Computed values

formula	space group	method	remark	highest Γ-point phonon frequency [cm-1]
Sn₂PtSrGe	I4mm, no. 107	PBEsol	without LO-TO splitting	228
AuCoRh₂Mg₄	R3̄m, no. 166	SevenNet-0 (machine-learned potential)	without LO-TO splitting	291
SnCoCuTe₄	Imma, no. 74	PBEsol	without LO-TO splitting	233
Zn₄FeSc₂Ge₂	I4/mmm, no. 139	PBEsol	without LO-TO splitting	275